Computed values

HSE predicts that AlIn3P2Sb2 [P3m1] has a wavenumber of the lowest-lying optical phonon at the Brillouin zone centre (negative if imaginary) of 34.37 cm^-1.
r²SCAN predicts that AgCuF6 [R-3] (under biaxial strain of +2.4% in the (11-20) plane) has a wavenumber of the lowest-lying optical phonon at the Brillouin zone centre (negative if imaginary) of 116.0 cm^-1.
PET-OMat-S (machine-learned potential) gives MgRh4Zn3Zr4 [I4mm] (under uniaxial strain of -2.4% in the [001] direction) a wavenumber of the lowest-lying optical phonon at the Brillouin zone centre (negative if imaginary) of 61.46 cm^-1.
r²SCAN predicts that CdS2Se2Zn3 [Cmm2] has a wavenumber of the lowest-lying optical phonon at the Brillouin zone centre (negative if imaginary) of 61.53 cm^-1, a ⟨ε_∞⟩ of 5.960 and a directionally averaged long-wavelength refractive index of 2.441.
r²SCAN gives Al2Ga2LuN5 [R3m] a wavenumber of the lowest-lying optical phonon at the Brillouin zone centre (negative if imaginary) of 46.15 cm^-1, a ⟨ε_∞⟩ of 5.405, a directionally averaged long-wavelength refractive index of 2.325 and a linear birefringence (e-ray index minus o-ray index) of -0.110.
HSE gives Ir3Li3Si2SnTi3 [Imm2] (under biaxial strain of +1.5% in the (100) plane) a wavenumber of the lowest-lying optical phonon at the Brillouin zone centre (negative if imaginary) of 103.0 cm^-1.
LDA predicts that S2Se2SnW [P-6m2] has a wavenumber of the lowest-lying optical phonon at the Brillouin zone centre (negative if imaginary) of 15.26 cm^-1.
WC gives half-Heusler RuTeZr a wavenumber of the lowest-lying optical phonon at the Brillouin zone centre (negative if imaginary) of 188.6 cm^-1.
HSE gives AlMg3Zr4 [P4/mmm] a wavenumber of the lowest-lying optical phonon at the Brillouin zone centre (negative if imaginary) of 82.40 cm^-1.
PET-MAD-S 1.6 (machine-learned potential) gives AsBr3Sr3 [Pm-3m] a wavenumber of the lowest-lying optical phonon at the Brillouin zone centre (negative if imaginary) of 31.85 cm^-1.
r²SCAN gives NbO5P [P4/nmm] a wavenumber of the lowest-lying optical phonon at the Brillouin zone centre (negative if imaginary) of -27.54 cm^-1.
GGA-PBEsol predicts that SrCaFe4Ge4 [Cmmm] has a wavenumber of the lowest-lying optical phonon at the Brillouin zone centre (negative if imaginary) of 47.40 cm^-1.
GGA-PBEsol predicts that BaCl2O4Sb2Sr [Amm2] has a wavenumber of the lowest-lying optical phonon at the Brillouin zone centre (negative if imaginary) of 87.61 cm^-1.
EAM (force field) predicts that AgCu5 [P4/mmm] (pressurized to 10 GPa) has a wavenumber of the lowest-lying optical phonon at the Brillouin zone centre (negative if imaginary) of 90.46 cm^-1.
GGA-PBEsol predicts that Au2InSbSn [P3m1] has a wavenumber of the lowest-lying optical phonon at the Brillouin zone centre (negative if imaginary) of 49.46 cm^-1, a phonon-induced electrical resistivity parallel to the basal plane at 300 K of 24.14 μΩ cm, a c-axis electron-phonon resistivity at 300 K of 23.68 μΩ cm, an electron-phonon mass enhancement parameter λ of 1.153 and an electronic mean free path at T = 300 K of 4.643 nm.
r²SCAN predicts that BaCuBiTe3 [P21/m] has a wavenumber of the lowest-lying optical phonon at the Brillouin zone centre (negative if imaginary) of 30.36 cm^-1, an average κ_L at 300 K of 0.567 W m⁻¹ K⁻¹ and a lattice thermal conductivity (κ_xx + κ_yy + κ_zz)/3 at 300 K with one isotope per element of 0.567 W m⁻¹ K⁻¹.
r²SCAN gives Ba2CaPbS4 [P2/m] a wavenumber of the lowest-lying optical phonon at the Brillouin zone centre (negative if imaginary) of 42.41 cm^-1, a ⟨ε_∞⟩ of 5.566 and a directionally averaged long-wavelength refractive index of 2.359.
MACE-MPA-0 (machine-learned potential) gives TaZn4Zr [F-43m] a wavenumber of the lowest-lying optical phonon at the Brillouin zone centre (negative if imaginary) of 88.50 cm^-1.
r²SCAN predicts that AuCa2Pt3 [R-3m] has a wavenumber of the lowest-lying optical phonon at the Brillouin zone centre (negative if imaginary) of 52.73 cm^-1.
GGA-PBEsol predicts that Ge3S2Sn2Te3 [Cm] (under uniaxial strain of +1% in the [100] direction) has a wavenumber of the lowest-lying optical phonon at the Brillouin zone centre (negative if imaginary) of 38.51 cm^-1.
HSE gives Ta2TiW3 [P4/mmm] a wavenumber of the lowest-lying optical phonon at the Brillouin zone centre (negative if imaginary) of 59.47 cm^-1.
r²SCAN predicts that ScCdGaAl [Pmmm] (on the lattice of ScZnGaAl) has a wavenumber of the lowest-lying optical phonon at the Brillouin zone centre (negative if imaginary) of 129.8 cm^-1.
GGA-PBEsol predicts that Na3PS3 [R3m] has a wavenumber of the lowest-lying optical phonon at the Brillouin zone centre (negative if imaginary) of 72.35 cm^-1.
r²SCAN gives Ag2K2S4Th [C2/m] a wavenumber of the lowest-lying optical phonon at the Brillouin zone centre (negative if imaginary) of 56.96 cm^-1, a ⟨ε_∞⟩ of 4.957 and a directionally averaged long-wavelength refractive index of 2.226.